Computed values

crystal  space group  method  result
CsK2MnCl5  I4/mcm  r2SCAN+U+rVV10  T_N 2.4 K; mean-field estimate of the ordering temperature 3.3 K; Weiss temperature -3.3 K; magnon bandwidth W 0.34 meV; highest magnon speed 0.22 km s⁻¹; spin-wave velocity along the slowest direction 0.18 km s⁻¹
FeSbO2Br  P2_1  r2SCAN+U+rVV10  mean Bader basin volume V_Bader of Fe 11.0 Å3; mean Bader basin volume V_Bader of Sb 19.1 Å3; mean Bader basin volume V_Bader of O 12.8 Å3; mean Bader basin volume V_Bader of Br 29.9 Å3
CuMn5Te8  F-43m  r2SCAN+rVV10  J_s 0.63 T; degree of spin polarisation at the Fermi energy 100 %
Sr3FeN3  P6_3/m  r²SCAN  closest Fe–N contact distance 1.74 angstrom; closest Sr–N contact distance 2.63 angstrom
La6Ni2Ga  Immm  r²SCAN  atomic volume 29 A^3/atom
NiPd6Sb  C2/m  r²SCAN  Sb 5p PDOS per atom integrated over occupied states 3.1; barycentre of the filled part of the Sb 5p band referenced to the Fermi energy -4.74 eV
Li3CoO3  P-1  r2SCAN+U  mean Bader basin volume V_Bader of Li 3.0 Å3; mean Bader basin volume V_Bader of Co 10.0 Å3; mean Bader basin volume V_Bader of O 16.2 Å3
Na2LiCaCl5  Cmc21  r2SCAN+rVV10  closest Li–Cl contact distance 2.28 angstrom; closest Ca–Cl contact distance 2.67 angstrom; closest Na–Cl contact distance 2.77 angstrom